First-principles data

free-standing ($\bar{1}$11) slab of monoclinic (P21/c) ZrO$_2$ with 6 cation layers, bare, doped with 1 Zn for Zr and 1 O vacancy per 44 Å² cell, dopants in the middle layers / one-shot HSE06 on r²SCAN+rVV10 orbitals and geometries (remark: not checked against measurements) / solution energy, taking up wurtzite ZnO and giving off monoclinic ZrO$_2$ 2.060 eV per Zn